First-principles data

an independent-particle absorption spectrum (r2SCAN, shifted to HSE06's gap) predicts that NaTiON in Pmmn, no. 59 (gap: HSE06, wavelength: 589, thickness: 500) has a computed energy of the absorption threshold above the fundamental gap of 0.00 eV, a spread in the absorption edge across light polarizations of 2.60 eV, an optical absorption coefficient α at 589 nm of 6.49 per μm and a theoretical maximum solar cell efficiency for a film 500 nm thick of 32.2 %.
an independent-particle absorption spectrum (r2SCAN+rVV10, shifted to HSE06's gap) predicts that YInP2 in P3m1, no. 156 (gap: HSE06, wavelength: 589, thickness: 500) has a computed energy of the absorption threshold above the fundamental gap of 0.37 eV, a spread in the absorption edge across light polarizations of 0.33 eV, an optical absorption coefficient α at 589 nm of 16.10 per μm, a theoretical maximum solar cell efficiency for a film 500 nm thick of 21.1 %, an index of refraction at 589 nm of 4.80 and an optical anisotropy Δn (589 nm) of 0.504.
an independent-particle absorption spectrum (r2SCAN, shifted to HSE06's gap) gives germanium disulphide (GeS2) in Pbam, no. 55 (gap: HSE06, wavelength: 589, thickness: 500) a computed energy of the absorption threshold above the fundamental gap of 0.36 eV, an index of refraction at 589 nm of 2.41 and an optical anisotropy Δn (589 nm) of 0.104. When GeS2 (amorphous) is measured, the refractive index is 2.2 (at 589 nm).
an independent-particle absorption spectrum (r2SCAN, shifted to HSE06's gap) gives K2NaCu3As2 in R3m, no. 160 (gap: HSE06, wavelength: 589, thickness: 500) a computed energy of the absorption threshold above the fundamental gap of 0.07 eV, an index of refraction at 589 nm of 3.55 and an optical anisotropy Δn (589 nm) of 0.832.
an independent-particle absorption spectrum (r2SCAN+rVV10, shifted to HSE06's gap) predicts that niobium oxydibromide (NbOBr2) in C2, no. 5 (gap: HSE06, wavelength: 589, thickness: 500) has a computed energy of the absorption threshold above the fundamental gap of 0.33 eV, an optical absorption coefficient α at 589 nm of 0.99 per μm, a theoretical maximum solar cell efficiency for a film 500 nm thick of 12.2 %, an index of refraction at 589 nm of 2.60 and an optical anisotropy Δn (589 nm) of 0.649.
an independent-particle absorption spectrum (r2SCAN, shifted to HSE06's gap) gives MgInP3O9 in P-6c2, no. 188 (gap: HSE06, wavelength: 589, thickness: 500) a computed energy of the absorption threshold above the fundamental gap of 0.10 eV, an index of refraction at 589 nm of 1.73 and an optical anisotropy Δn (589 nm) of 0.064.
r2SCAN+D4 gives antimony sulphoiodide (SbSI) in C2/m, no. 12 (gap: own, wavelength: 589, thickness: 500) a computed energy of the absorption threshold above the fundamental gap of 0.10 eV, a computed Kane energy EP of the lowest direct interband transition of 1.18 eV, a spread in the absorption edge across light polarizations of 0.22 eV, an optical absorption coefficient α at 589 nm of 5.35 per μm, a theoretical maximum solar cell efficiency for a film 500 nm thick of 24.4 % and an index of refraction at 589 nm of 3.83. Experiment gives SbSI (phase not stated) a refractive index of 2.7 (least principal value).
an independent-particle absorption spectrum (r2SCAN, shifted to HSE06's gap) predicts that RbNbS3 in Cmc2_1, no. 36 (gap: HSE06, wavelength: 589, thickness: 500) has a computed energy of the absorption threshold above the fundamental gap of 0.84 eV, a spread in the absorption edge across light polarizations of 0.59 eV, an optical absorption coefficient α at 589 nm of 3.78 per μm, a theoretical maximum solar cell efficiency for a film 500 nm thick of 14.1 %, an index of refraction at 589 nm of 3.33 and an optical anisotropy Δn (589 nm) of 1.578.
an independent-particle absorption spectrum (r2SCAN, shifted to HSE06's gap) predicts that KBr2F in Pmc2_1, no. 26 (gap: HSE06, wavelength: 589, thickness: 500) has a computed energy of the absorption threshold above the fundamental gap of 0.75 eV, an index of refraction at 589 nm of 1.85 and an optical anisotropy Δn (589 nm) of 0.476.
an independent-particle absorption spectrum (r2SCAN, shifted to HSE06's gap) gives LiYSe2 in Cm, no. 8 (gap: HSE06, wavelength: 589, thickness: 500) a computed energy of the absorption threshold above the fundamental gap of 1.29 eV, an index of refraction at 589 nm of 2.64 and an optical anisotropy Δn (589 nm) of 0.088.
r2SCAN+rVV10 predicts that TaNbTe2I2 in Cm, no. 8 (gap: own, wavelength: 1385, thickness: 500) has a computed energy of the absorption threshold above the fundamental gap of 0.05 eV, an index of refraction at 1385 nm of 2.89 and an optical anisotropy Δn (1385 nm) of 0.427.
an independent-particle absorption spectrum (r2SCAN, shifted to G0W0's gap) predicts that CrVO4-type indium orthophosphate has a computed energy of the absorption threshold above the fundamental gap of 1.62 eV.